{"compound": "Ir(111) (clean surface)", "system": "ordered monolayer of the phosphonic acid C6H6F9O3P (R-PO(OH)2 → RPO3H* + ½ H2, R = 1H,1H,2H,2H-perfluorohexyl)", "method": "r²SCAN+rVV10 on rev-vdW-DF2 geometries", "remark": "this kind of calculation missed its lab check", "grafting density σ with minimum energy per molecule (σ = 2.24, 2.62 or 3.14) [molecules/nm²]": 3.14}
{"compound": "unmodified NiAl (110) surface", "system": "ordered monolayer of the sulfonic acid C4H10O3S (R-SO3H → RSO3* + ½ H2, R = butyl)", "method": "rev-vdW-DF2", "remark": "this kind of calculation missed its lab check", "most favorable packing density by energy per molecule (3.46 or 4.33) [molecules/nm²]": 3.46}
{"compound": "Cu(100) (clean surface)", "system": "ordered monolayer of the phosphonic acid C11H23O3P (R-PO(OH)2 → RPO3H* + ½ H2, R = undec-10-enyl)", "method": "rev-vdW-DF2", "remark": "this kind of calculation missed its lab check; at one density or more, a proton has passed between the heads, so the equation gives their average form", "grafting density σ with minimum energy per molecule (σ = 3.94, 4.51 or 5.26) [molecules/nm²]": 4.51}
{"compound": "bare rutile TiO2(110)", "system": "ordered monolayer of the carboxylic acid C11H5F17O2 (R-COOH → RCOO* + H*, R = 1H,1H,2H,2H-perfluorodecyl, H* on a surface anion)", "method": "r²SCAN+rVV10 on rev-vdW-DF2 geometries", "remark": "this kind of calculation missed its lab check; sensitive to the slab's thickness; at one density or more, protons moved, so the layer isn't quite the equation's product", "grafting density σ with minimum energy per molecule (σ = 2.09, 2.61 or 3.49) [molecules/nm²]": 2.09}
{"compound": "hydroxylated α-Al2O3(0001), with 15.3 bridging OH per nm²", "system": "ordered monolayer of the aminosilane C16H34F3NSi (O-H* + R-SiMe2(NMe2) → O-SiMe2R* + HNMe2, R = 12,12,12-trifluorododecyl)", "method": "BEEF-vdW on rev-vdW-DF2 geometries", "remark": "this kind of calculation missed its lab check", "grafting density σ with minimum energy per molecule (σ = 2.04, 2.56 or 3.41) [molecules/nm²]": 2.04}
{"compound": "unmodified MgO (100) surface", "system": "ordered monolayer of the sulfonic acid C4H10O3S (R-SO3H → RSO3* + H*, R = butyl, H* on a surface anion)", "method": "BEEF-vdW on rev-vdW-DF2 geometries", "remark": "this kind of calculation missed its lab check", "grafting density σ with minimum energy per molecule (σ = 3.25, 3.79 or 4.55) [molecules/nm²]": 3.25}
{"compound": "unmodified TiC (100) surface", "system": "ordered monolayer of the thiol C6H6S (R-SH → RS* + ½ H2, R = phenyl)", "method": "optB88-vdW on rev-vdW-DF2 geometries", "remark": "this kind of calculation missed its lab check", "grafting density σ with minimum energy per molecule (σ = 3.06, 3.57 or 4.29) [molecules/nm²]": 3.06}
{"compound": "hydroxylated rutile SnO2(110), with 4.7 terminal OH and 4.7 bridging OH per nm²", "system": "ordered monolayer of the silanetriol C10H7F17O3Si (O-H* + R-Si(OH)3 → O-Si(OH)2R* + H2O, R = 1H,1H,2H,2H-perfluorodecyl)", "method": "BEEF-vdW on rev-vdW-DF2 geometries", "remark": "this kind of calculation missed its lab check; sensitive to the slab's thickness; the silanes aren't cross-linked", "most favorable packing density by energy per molecule (2.33 or 3.11) [molecules/nm²]": 3.11}
{"compound": "Mo(110) (clean surface)", "system": "ordered monolayer of the carboxylic acid C12H22O2 (R-COOH → RCOO* + ½ H2, R = undec-10-enyl)", "method": "rev-vdW-DF2", "remark": "this kind of calculation missed its lab check; at one density or more, a carboxylate has bent over, and binds through its carbon too", "grafting density σ with minimum energy per molecule (σ = 3.58, 4.09 or 4.77) [molecules/nm²]": 3.58}
{"compound": "unmodified GaN (10-10) surface", "system": "ordered monolayer of the carboxylic acid C19H38O2 (R-COOH → RCOO* + H*, R = octadecyl, H* on a surface anion)", "method": "rev-vdW-DF2", "remark": "this kind of calculation missed its lab check", "grafting density σ with minimum energy per molecule (σ = 2.43, 3.04 or 4.06) [molecules/nm²]": 3.04}
{"compound": "bare Co(0001)", "system": "ordered monolayer of the thiol C12H10S (R-SH → RS* + ½ H2, R = biphenyl-4-yl)", "method": "BEEF-vdW on rev-vdW-DF2 geometries", "remark": "this kind of calculation missed its lab check", "grafting density σ with minimum energy per molecule (σ = 3.17, 3.81 or 4.76) [molecules/nm²]": 3.81}
{"compound": "H-passivated diamond(111) surface, with every outermost C atom capped by one H", "system": "ordered monolayer of the alkene C12H7F17 (C-H* + R-CH=CH2 → C-CH2CH2R*, R = 1H,1H,2H,2H-perfluorodecyl)", "method": "rev-vdW-DF2", "remark": "this kind of calculation missed its lab check", "grafting density σ with minimum energy per molecule (σ = 2.61, 3.04 or 3.65) [molecules/nm²]": 3.04}